Q: What does HSE06 hybrid DFT give for Sn2Si3 (Cm, No. 8)?
A: The theoretical bandgap energy is 0.38 eV.

Task: estimate the B1WC result for Hg2GeSiAs4 (I-4, No. 82) (uniaxial [001] strain of +2%).
Answer: volume per atom 24.2 Å^3/atom

Task: estimate the GFN1-xTB (tight binding) result for Ga3AlPAs3 (R3m, No. 160) (under 4 GPa) (remark: without LO-TO splitting).
Answer: highest Γ-point phonon frequency 372 1/cm

Task: estimate the HSE06 hybrid DFT result for ZrWN (Imma) (on the lattice of TiWN).
Answer: D(E) averaged from about 0.2 eV below to about 0.2 eV above EF 0.288 states/eV per atom

Q: What does r2SCAN meta-GGA give for LuMoN3 (Ama2, No. 40)?
A: The volume per atom is 14.0 Å^3/atom.

Q: What does HSE06 hybrid DFT give for Cs2SrCl4 (I4/mmm, No. 139) (at the lattice parameters of Cs2CaCl4)?
A: The theoretical minimum direct energy gap is 6.455 eV.

Task: estimate the DFT (PBEsol) result for In7P2As2Sb3 (R3m, No. 160) (uniaxial [0001] strain of -1.2%) (remark: without LO-TO splitting).
Answer: highest Γ-point phonon frequency 299 1/cm

Q: What does HSE06 hybrid DFT give for Au2GeS3 (Cc)?
A: The theoretical minimum direct energy gap is 1.719 eV.

Task: estimate the DFT (PBEsol) result for Li4CaAs2 (R-3m, No. 166).
Answer: volume per atom 17.6 Å^3/atom

Q: What does r2SCAN meta-GGA give for PbSi3 (C2/m, No. 12) (remark: doubtful: two programs disagree under PBEsol; metallic, and in good metals electrons carry most of the heat; the lattice part leaves out scattering by electrons, so may be too high)?
A: The κl,avg (300 K) is 19.09 W/m·K and the isotopically pure lattice thermal conductivity κ_pure at 300 K, averaged over x, y and z is 19.54 W/m·K.

Task: estimate the rVV10 result for AuAlSeS (Pma2, No. 28).
Answer: volume per atom 24.5 Å^3/atom

Q: What does TPSS give for Fr2AsCl5 (I4mm, No. 107)?
A: The theoretical minimum direct energy gap is 3.554 eV.

Task: estimate the DFT-LDA result for In3Ga2AsSb4 (R3m, No. 160) (uniaxial [0001] strain of -1.5%).
Answer: theoretical bandgap energy 0.00 eV

Task: estimate the TPSS result for RuRh3 (Cmmm, No. 65).
Answer: enthalpy of formation 0.03 eV atom⁻¹

Task: estimate the PET-MAD-S 1.6 (machine-learned potential) result for RuCu2Al2 (P3m1, No. 156) (remark: without LO-TO splitting).
Answer: highest Γ-point phonon frequency 381 1/cm

Q: What does DFT (PBEsol) give for V2CGe (P63/mmc)?
A: The D(E) averaged from about 0.2 eV below to about 0.2 eV above EF is 0.657 states/eV per atom.